Simulation summary

Within DFT (r2SCAN), Ni2Al3 [P-3m1] (D513 structure, in shear on (10-11) along [-12-10], other stresses relaxed) (remark: the indices depend on the axes' setting, which may be turned 180° about c from the usual one) is found to have a distance between the Ni-Al neighbours that the load stretches most (at 0% shear strain) of 2.517 Å, a distance between the Ni-Al neighbours that the load stretches most (at 1.4% shear strain) of 2.532 Å, a distance between the Ni-Al neighbours that the load stretches most (at 3.5% shear strain) of 2.556 Å, a distance between the Ni-Al neighbours that the load stretches most (at 7% shear strain) of 2.600 Å, a distance between the Ni-Al neighbours that the load stretches most (at 10.5% shear strain) of 2.648 Å and a distance between the Ni-Al neighbours that the load stretches most (at 14% shear strain) of 2.703 Å.
Within LAK on r2SCAN geometries, an O atom (bonded to 1 In and 2 Ga at 1.88 to 2.11 Å) in amorphous In-Ga oxide (In:Ga = 2:1) (defect-free, quenched sample 6) (remark: such values missed their lab check; a learned potential made the glass) is found to have a quadrupole coupling C_Q of ¹⁷O of 4.91 MHz.
Within r2SCAN+rVV10, the (11-20) face of 4H-SiC, initially bare, after adsorbing 3.7 HCl per square nanometre (1.07 nm² cell) is found to have a mean Bader charge before the modification (surface Si bonded to 1 Cl of the added atoms) of 2.76 e, a mean Bader charge after the modification (surface Si bonded to 1 Cl of the added atoms) of 2.95 e, a mean length of the intact back bonds to C before the modification (surface Si bonded to 1 Cl of the added atoms) of 1.796 Å and a mean length of the intact back bonds to C after the modification (surface Si bonded to 1 Cl of the added atoms) of 1.849 Å.
Within PBEsol on HSE06 geometries, a lithium–iron defect pair (Li_Ga–Fe_Ga) in monoclinic Ga2O3 (charge -2, spin 5/2, on the Ga site with 6 O at a mean 2.00 Å and the Ga site with 6 O at a mean 2.00 Å, about C1 symmetry, nucleus: Ga with 4 O at 1.79 to 1.88 Å, 3.23 Å from the atom with the most spin) is found to have a quadrupole coupling eQVzz/h of ⁶⁹Ga of -21.1 MHz and a net spin on the atom (in its Voronoi cell) of 0.018 electrons.